First-principles data

At the RPBE//rev-vdW-DF2 level, the reaction Mo((CH3)3CN)2(N(CH3)2)* → Mo((CH3)3CN)2* + N(CH3)2* on Mo(321) shows an E_a from the adsorbed reactant of 0.49 eV.